Calculated properties

When YCuIn [P-62m] is calculated with r²SCAN, the bulk modulus is 83 GPa. We ran r²SCAN on Nb9AuIn [I4mm, no. 107] and found that its bulk modulus is 167 GPa. We ran r²SCAN on Ni4Zn2Si [P4/mmm, no. 123] and found that its bulk modulus is 175 GPa. When Fe11Co7Al2 [P4/mmm] is calculated with r²SCAN, the bulk modulus is 191 GPa. We ran r²SCAN on GeSi3O8 [C2, no. 5] and found that its bulk modulus is 16 GPa. We ran r²SCAN on rosiaite-type PbSb2O6 and found that its bulk modulus is 106 GPa. We ran r²SCAN on Ti3Mo5C3 [P4/mmm, no. 123] and found that its bulk modulus is 251 GPa. We ran r²SCAN on Na3Zn2Al3S8 [P-4, no. 81] and found that its bulk modulus is 53 GPa. When Ni4Be2Zn [I4mm, no. 107] is calculated with r²SCAN, the bulk modulus is 193 GPa. We ran PBEsol on Ca2MgTeO6 [P21/c] and found that its bulk modulus is 134 GPa. We ran r²SCAN on palmierite-type Ba3Nb2O8 [R-3m] and found that its bulk modulus is 74 GPa. When Hf3N2 [R-3c, no. 167] is calculated with r2SCAN+rVV10, the bulk modulus is 229 GPa. When Ta2Ni3Zn [P63/mmc] is calculated with r²SCAN, the bulk modulus is 216 GPa. We ran r²SCAN on YZr8Al3 [P4/mmm, no. 123] and found that its bulk modulus is 92 GPa. We ran r²SCAN on Ti5Si4 [Pnma, no. 62] and found that its bulk modulus is 150 GPa. When HfTa3N6 [P21/m, no. 11] is calculated with r²SCAN, the bulk modulus is 300 GPa.